r2SCAN predicts that Li2Mg30Zn8O39 [No. 123] has a net moment of 0.0 μB/atom.
RPA, on RPBE's structures gives the (001) face of Ru2TiAl [No. 51] (sites: 2) an adsorption energy of CO in the RPA of -1.71 eV.